First-principles data

## NiSi(010) (Pnma, b < a and b < c) with 14.2 S atoms per nm² adsorbed on the clean surface, 1.13 nm² cell
RPBE//r²SCAN+rVV10 results
remark: a rebuilt layer, which a real surface needn't reach; the starting surface has a lower form
electronic work function: 4.36 eV
work-function difference, modified minus unmodified surface: -0.19 eV

## surface-hydroxylated m-HfO2(-111) (2.3 OH_t and 2.3 OH_br per nm²), N atom (in C4H12N2Sb; bonded to 2 C and Sb, and to Hf of the surface; one of 2 alike) of the adsorbed product of the step O-H* + Sb(NMe2)3 → O-Sb(NMe2)2* + HNMe2, coverage 0.76 per nm²
r²SCAN+rVV10 results
remark: the product may have lower forms
shortest N–C bond: 1.48 Å
largest bond length d(N–C): 1.49 Å
N–Sb bond length: 2.16 Å
N(adsorbate)-Hf(surface) bond distance: 2.44 Å
height above the topmost non-hydrogen atom of the adsorbate-free surface: 0.6 Å

## fluorinated h-La2O3(0001) with F, rearranged, in which 2.5 O/nm² have each become 2 F, removal of one surface atom as LaF3(g), 1.20 nm² cell
HSE06//r²SCAN+rVV10 results
remark: not checked against measurements; a rebuilt layer, which a real surface needn't reach; an upper bound
energy cost of removal at the easiest site found, with any ligands abstracted from the surface: 3.57 eV

## In-Ga-Zn oxide (amorphous, 10:1:1 metal atomic ratio), O atom (bonded to 1 In, 1 Ga and 1 Zn; to 3 In and 1 Zn without the defect; 2.58 Å from the defect) at an O vacancy (charge +2; the missing O was bonded to 2 In and 1 Ga; nearest metals Ga at 1.3 Å, In at 2.4 Å, In at 2.5 Å, Zn at 2.9 Å and In at 3.3 Å)
DFT (r2SCAN) results
remark: not checked against measurements; a learned potential made the glass; includes a lasting rearrangement of the glass; without the cell's charged background, about 0.2 eV higher per unit of positive charge; with the core hole its sign may differ
initial-state O 1s core-level binding energy shift relative to the O average in the defect-free film: -0.29 eV
O 1s binding energy shift without final-state effects, relative to the same atom in the absence of the defect: -0.02 eV

## gaseous SnMe3Ph, name: trimethyl(phenyl)tin
binary-encounter-Bethe (BEB) theory on G0W0 levels//ωB97X-D3(BJ) results
remark: this method missed its lab check
peak value of the total electron ionisation cross-section Q_ion: 28.4 Å²

## oxygen vacancy (V_O) close to the interface between amorphous Al2O3 and amorphous SiO2, 0.9 Å into the amorphous SiO2 from interface 1, total charge 0, reaction: Si-Si + H2O → Si-OH + H-Si
DFT (r2SCAN) results
remark: one path at one site in one model; an end point may not be fully relaxed; the path dips below its end; the products have a lower arrangement; not checked against measurements
energy of reaction (final minus initial state): 0.70 eV

## Pt(MeCp)Me3 adsorbed on GaN(0001), with OH on three in four of the top Ga atoms and H2O on the rest, coverage 0.95 per nm², intact
r²SCAN+rVV10 results
remark: the slab has an unscreened polarization field; the surface is metastable, as it has a lower form
net QTAIM charge of the adsorbate: 0.01 e
adsorption-induced vacuum level shift: -0.11 eV

## Ga_As near the Al2O3/cation-terminated In0.5Ga0.5As(001) interface, 2.6 Å into the In0.5Ga0.5As from interface 1, the upper cation-terminated (001) face of In0.5Ga0.5As against Al2O3, at a site bonded to 2 Ga + 2 In
hybrid DFT (HSE06) results
remark: one site in one model
net spin moment, q = -2: 0.00 Bohr magnetons
nearest-neighbour distance of the Ga atom (Ga–Ga), q = -2: 2.379 Å
IAO charge on the gallium atom (q = -2): -0.52 e

## TiN(111) terminated by a full NH layer at the next N lattice sites, reaction N-H* + BCl3 → N-BCl2* + HCl (first ligand exchange), 0.93 nm² cell
r²SCAN+rVV10 results
zero-point vibrational energy (ZPVE) correction to the barrier height, measured from the adsorbed state: -0.16 eV
ΔZPE of the transition state relative to the separated reactants: -0.02 eV
zero-point vibrational energy (ZPVE) correction to the reaction energy between separated reactants and separated products: -0.09 eV

## a-In-Zn-O (cation ratio In:Zn = 2:1), O atom (neighbours Zn at 1.88 Å (which has 4 O), In at 2.09 Å (5 O), In at 2.13 Å (6 O); 3.49 Å from the defect) at an O vacancy (charge +2; the missing O was bonded to 3 In; nearest metals In at 2.1 Å, In at 2.5 Å, In at 2.8 Å, Zn at 3.0 Å and Zn at 3.3 Å)
LAK on r²SCAN geometries results
remark: such values missed their lab check; a learned potential made the glass; includes a lasting rearrangement of the glass
¹⁷O quadrupolar coupling constant C_Q: 4.77 MHz
quadrupolar asymmetry: 0.36

## gaseous ScCl2(NEt2)⁻, doublet, anion of: dichloro(diethylamido)scandium
ωB97X-D3(BJ) results
Hirshfeld partial charge on scandium: 0.21 e
net charge on each Cl atom from Hirshfeld population analysis: -0.40 e
Hirshfeld charge on the NEt2 ligand: -0.40 e
unpaired spin population on scandium from Hirshfeld analysis: 0.91
Hirshfeld atomic spin population of each Cl: 0.02
diethylamido ligand spin population (Hirshfeld): 0.05

## bare (-111) surface of monoclinic ZrO2, Se atom (in HSe; bonded to H, and to 2 Zr of the surface) of reacted H2Se (split into HSe (on Zr) and H (on O)), coverage 0.75 per nm²
r²SCAN+rVV10 results
remark: other products may be lower
Se–H bond length: 1.47 Å
shortest adsorbate–surface Se–Zr distance: 2.91 Å
distance from Se to the farthest surface Zr atom bonded to it: 2.99 Å
height above the topmost non-hydrogen atom of the adsorbate-free surface: 1.2 Å